According to DFT-PBEsol, the (11-20) surface of Ga2AlPAs2 in P3m1 (5.9 Å film) has a surface energy γ of 0.82 J/m2.

At the DFT-PBE level, the (111) surface of AgSn2 in Fm-3m (11.8 Å film) shows a surface energy γ of 0.41 J/m2.

According to PET-MAD-S 1.6 (machine-learned potential), the (010) surface of Ga2AlNP2 in Cm (3.7 Å film) has a surface energy γ of 0.66 J/m2.

At the PET-OMat-S (machine-learned potential) level, the (010) surface plane of In8CuAu in C222 (6.0 Å film) shows a surface energy γ of 0.34 J/m2.